r2SCAN+rVV10 run on SiMe3Cl adsorbed on fluorinated MgO(111), with 13.1 bridging F per nm², molecular adsorption, coverage 1.09 nm⁻² finished: minimum nonbonded Cl(ads)···F(surf) distance = 3.26 Å